At the PBE+D3(BJ) level, an atomically thin sheet of trigonal AsI3 [P-31m] (3L) shows a cleavage energy of 0.22 J/m². At the PBEsol+D3(BJ) level, an atomically thin sheet of gray As (4L) shows a cleavage energy of 1.25 J/m².